DFT results

We ran r2SCAN meta-GGA on NaAgSb₂ in P2₁2₁2₁, no. 19 and found that its largest principal value of the r2SCAN BTE lattice thermal conductivity tensor at 300 K is 0.70 W/(m K).